DFT results

r²SCAN gives La on Ta's site in a stack of amorphous SiO$_2$ between TaN(001) electrodes with 4.0 more O per nm² (in the interfacial atomic layer of the electrode at interface 1, 5 N and 1 O nearest neighbours, areal density 8.0×10¹³ cm⁻²) (remark: one site in one model; includes another atom's leaving its site; not checked against measurements) a formation energy at the electrode's Fermi level (against double hcp La and bcc Ta) of -2.69 eV.
r²SCAN gives Sr/Nb co-substituted Hf$_{0.5}$Zr$_{0.5}$O$_2$ (monoclinic, P21/c) with cation fractions of 6.25% and 12.5%, respectively (fully relaxed Hf$_{13}$Zr$_{13}$Nb$_4$Sr$_2$O$_{64}$ supercell, one special quasi-random structure) a mean static dielectric constant at fixed strain of 21.1, a smallest principal component of the clamped static dielectric tensor of 16.7, a median principal value of the static relative permittivity tensor, constant strain of 22.7 and a maximum principal static dielectric constant, strain-clamped of 24.0.
optB88-vdW//rev-vdW-DF2 gives Ir(C2H4)2(acac) adsorbed on Ir(111) precovered with 5.0 C2H5 per nm² (1.61 nm² cell, acac: acetylacetonate) (remark: the same calculation in rev-vdW-DF2 missed its lab check on clean surfaces) an adsorbate binding energy (negative = attractive) of -1.04 eV.
transition-state theory on RPBE//r2SCAN+rVV10 predicts that the reaction TiCl4 → TiCl3* + Cl* (dissociative adsorption) on monolayer MoS2, with one top S in 16 missing (cell cross-section 1.40 nm² parallel to the surface) (remark: r2SCAN+rVV10 missed its lab check on barriers; a spin crossing wasn't calculated; the saddle may be that of another motion) has a log10 of the reaction rate per free site in s⁻¹ from the gas at 1 Torr and 100 °C of -25.6, a log10 of the reaction rate per free site in s⁻¹ from the gas at 1 Torr and 200 °C of -20.1, a log10 of the reaction rate per free site in s⁻¹ from the gas at 1 Torr and 300 °C of -16.4 and a log10 of the reaction rate per free site in s⁻¹ from the gas at 1 Torr and 400 °C of -13.9.
RPBE//r2SCAN+rVV10 predicts that the reaction Fe(acac)* + 2 F* → Fe vacancy + FeF2(acac)(g) at a top Fe atom (originally bonded to 5 F) on FeF3(01-12) at its fivefold site (1.33 nm² cell) (remark: not checked against measurements) has a desorption energy of the etching product of 1.71 eV.
LAK on r2SCAN geometries gives Si$_3$Ge:Be (P-4m2, [Be] = 7.5×10²⁰ cm⁻³, 2.08% of Si sites) (ordered alloy, periodic neutral dopants, site beside 2 Si and 2 Ge, undoped r2SCAN lattice, site symmetry mm2, no SOC) (remark: the same calculation in HSE06 missed its lab check; another form is close in energy, and other methods may prefer it) a computed Δ(E$_C$ − E$_V$) on doping for the host-like band edges of -0.099 eV.
RPBE//r2SCAN+rVV10 predicts that the reaction YCl3* + N2H4(g) → YCl3(N2H4)* at a top Y atom (originally bonded to 5 O) on clean bixbyite Y$_2$O$_3$(111) (simulation cell with a 1.94 nm² cross-section parallel to the surface) (remark: not checked against measurements; a state may be metastable) has a ΔE$_{rxn}$ for the ligand-uptake step of 0.11 eV.
B3LYP-D4/C-PCM predicts that the second transition state in the aqueous cleavage of the Si-N bond of Si(OSiH3)2(NH2)-NHSiH3 (a cluster model of silicon oxynitride) by OH⁻ with N(CH3)4⁺ (3 further explicit waters, etchant at 1 mol/L, its parts already together, associative path; at this point: Si-N breaks and 2 H transfers) has a silicon–nitrogen separation along the bond to the leaving group of 1.964 angstrom and a magnitude of the unstable-mode frequency of 1053 cm-1.
HSE06 (relaxed in HSE06) gives interstitial O in non-crystalline Ga-Zn oxide of metal ratio Ga:Zn = 1:2 (averaged over sites) (remark: a learned potential made the glass; not checked against measurements, and a related check on crystals missed; the RPA puts such levels lower in energy) a (0/-2) transition level below the conduction band of 1.35 eV.
r²SCAN predicts that an O atom (bonded to 3 In and 1 Zn at 1.94 to 2.33 Å) in a-InGaZnO (In:Ga:Zn = 3:1:1) (quenched structure 8, no defects) (remark: such values missed their lab check; a learned potential made the glass) has a nuclear quadrupole coupling constant C_Q of ¹⁷O of 3.67 MHz and an electric-field-gradient (EFG) asymmetry η of 0.13.
r²SCAN gives the •Ga≡N3 defect near the HfO$_2$/GaN(0001) interface (0.7 Å into the GaN from interface 1, the Ga face, (0001), of GaN against HfO2, total charge 0, reaction: Ga-H + H2O → Ga-OH + H2) (remark: one path at one site in one model; not checked against measurements) an E$_{rel}$ of the initial state (ref. charge-neutral passivated site alone and free H$_2$O) of -0.24 eV, a transition-state energy E$_{TS}$ referenced to the isolated neutral passivated dangling bond and H$_2$O(g) of 1.04 eV and an energy of the reaction end point, taking the isolated charge-neutral passivated site plus H$_2$O(g) as zero of -0.24 eV.
rev-vdW-DF2 predicts that an ordered monolayer of the phosphonic acid C10H6F17O3P (R-PO(OH)2 → RPO3H* + ½ H2, R = 1H,1H,2H,2H-perfluorodecyl) on clean Cu(110) (molecules packed at 2.79 per nm², 1 to a cell) (remark: this kind of calculation missed its lab check; such changes were mostly too negative; a thicker slab binds a little more weakly) has a work function shift ΔΦ on coating of 0.10 eV.
PBEsol on HSE06 geometries gives a substitutional aluminum impurity at the hafnium site complexed with a substitutional lanthanum impurity at the zirconium site in HfZrO$_4$ (HZO) (#7) (polar orthorhombic phase, Hf and Zr in alternate (001) planes, charge -1, spin 1/2, about C1 symmetry, nucleus: Hf with 7 O at 2.02 to 2.35 Å, 3.65 Å from the atom with the most spin) (remark: this charge is never the stable one) a site spin magnetisation (Voronoi-cell integration) of 0.000 electrons.
HISS gives a regular Si-O bond near the HfO$_2$/Si(001) interface (0.1 Å into the Si from interface 2, the lower (001) face of Si against HfO2, total charge 0, reaction: Si-O + H2 → Si-H + H-O) (remark: one path at one site in one model; not checked against measurements) an E$_{TS}$ − E$_{IS}$ of 2.50 eV.
HSE06 on r2SCAN geometries gives tetragonal SiO$_2$ (silica) (#92) (α-cristobalite, shear on (001) along [010], other stresses relaxed) (remark: the same calculation in r2SCAN missed its lab check; the functionals may not fail in the same way) a theoretical strength in shear τ$_{th}$ (estimated at the strain of the r²SCAN stress peak) of 3.40 GPa.
HSE06 predicts that a substitutional gold atom complexed with a sodium interstitial in Si (silicon) (charge +1, spin 1/2, about Cs symmetry, nucleus: Si with 4 Si at 2.35 to 2.44 Å and 1 Na at 2.79 Å, 4.55 Å from the atom with the most spin, mean of 2 alike) (remark: the ground state is unsure; the isotropic part lacks core polarization) has a ²⁹Si isotropic hyperfine coupling constant of -10.6 MHz and an anisotropic part b of the silicon-29 hyperfine interaction (where A∥ = a + 2b) of -2.82 MHz.